* 4H-SiC (P6<sub>3</sub>mc), F–Si defect pair (FC–SiC), 4H polytype, charge 0, spin 1/2, on the quasi-cubic site of C and the quasi-cubic site of C, about C1 symmetry, nucleus: C with 4 Si at 1.86 to 1.91 Å, 1.86 Å from the atom with the most spin: DD-PBE0 on HSE06 geometries isotropic ¹³C hyperfine coupling constant 40.7 MHz, dipolar ¹³C hyperfine coupling constant T (A∥ = a<sub>iso</sub> + 2T) 4.30 MHz, spin density integrated over the atom's Voronoi cell 0.062 electrons